Simulation summary

ordered NbS0.5Se1.5 [P3m1] by GFN1-xTB (tight binding) (remark: without LO-TO splitting) -> ω_max(Γ) 318 1/cm
Cu3Au-type Ni3Pt by PBE -> stiffness matrix element C12 165.0 GPa, stiffness matrix element C44 121.7 GPa, largest atomic spin magnetic moment 0.719 μB, Hill-averaged Poisson ratio 0.306, polycrystalline P-wave velocity 5.075 km s⁻¹, S-wave velocity of the polycrystalline material 2.682 km s⁻¹